crystal	space group	case	method	remark	result	measured
FePS3	C2/m	Cl substituting for S (site 1 of 2), 16.7% Cl	rev-vdW-DF2	-	total magnetization of the cell 7 Bohr magnetons; largest local magnetic moment (spin contribution) 3.055 Bohr magnetons	-
(11-20)-oriented B2NP surface	P3m1	5.8 Å thick	DFT-PBE	-	theoretical electronic band gap 0.9 eV	-
(110)-oriented TiMoN surface	I41md	5.9 Å thick	SCAN	-	WF 3.5 eV	-
SnIrO4	I41md	(110) surface, 4.6 Å film	DFT-PBEsol	-	WF 5.9 eV	-
ZnTiO3 (zinc metatitanate)	Pna21	-	hybrid DFT (HSE06)	-	theoretical widest DOS gap near the Fermi level EF 4.488 eV; theoretical energy separation between the highest filled and lowest empty states 4.488 eV	ZnTiO3 (R-3): band gap 3.06 eV
(100)-oriented HfZrCu surface	I4mm	4.7 Å thick	DFT-PBE	-	WF 3.0 eV	-
BaZnAsF	P4/nmm	-	PET-MAD-S 1.6 (machine-learned potential)	-	atomic volume 21 Å^3/atom	-
Cd2Zn2S3Te	Pmm2	-	DFT-PBE	-	theoretical electronic band gap 0.4 eV	-
ScInO3	R3c	Ti replacing In (Ti_{In}), sublattice concentration 1/8	DFT-PBE	doubtful	total magnetization of the cell 0.482 Bohr magnetons; largest local magnetic moment (spin contribution) 0.369 Bohr magnetons	-
NbSnSe4	P2/m	-	DFT-PBE	-	mean density of states in a window of roughly ±0.4 eV centred on EF 0.415 states/eV per atom	-
Ni2GeSi	-	(100)-oriented film, thickness ~9 Å, Pt replacing the outermost Ge atoms	DFT (LDA)	-	WF 5.3 eV	-
SnSi2	P3m1	-	DFT-PBE	-	formation energy 0.2 eV atom⁻¹	-
(010)-oriented ZnSiPAs surface	Cc	3.9 Å thick	DFT-PBEsol	-	ionization potential (IP) 5.7 eV	-
Ag2IBr	P4/nmm	(100) surface, 8.6 Å film	HSE06@PBE	-	theoretical direct band gap 2.428 eV	-
BaAg2TiS4	I222	(010) surface, 10.5 Å film	r2SCAN+SOC	doubtful: it includes the strain energy of another functional's geometry	surface energy γ 0.3 J/m^2	-
(010)-oriented Sn2Sb2Se5 surface	Cm	8.9 Å thick	PET-MAD-S 1.6 (machine-learned potential)	-	surface energy γ 0.2 J/m^2	-